First-principles data

Calculations on a (11-20)-oriented ferroelectric LiTaO3 surface (10.3 Å thick) with DFT (PBEsol) (remark: doubtful) yield a shortest distance between two atoms of 1.781 Å.
With DFT (PBE), we obtain for monoclinic hafnium zirconium oxide HfZrO4 (P2_1) a shortest distance between two atoms of 2.054 Å.
With DFT (PBE), we obtain for Ga5P4As (Cm) a shortest distance between two atoms of 2.382 Å.
Calculations on monoclinic ZnP2O6 (C2/c) with DFT (PBE) yield a shortest distance between two atoms of 1.493 Å.
Calculations on monoclinic In4P2AsSb (Cm) with DFT (PBE) yield a shortest distance between two atoms of 2.561 Å.
With DFT (PBEsol), we obtain for monoclinic vanadium manganese silicide VMnSi4 (C2/m) a shortest distance between two atoms of 2.463 Å.
Calculations on monoclinic TiGeSi (P2/c) with DFT (PBEsol) yield a shortest distance between two atoms of 2.545 Å.
Calculations on monoclinic Fe-Cu-Al compound FeCu4Al5 (C2/m) with DFT (PBEsol) yield a shortest distance between two atoms of 2.401 Å.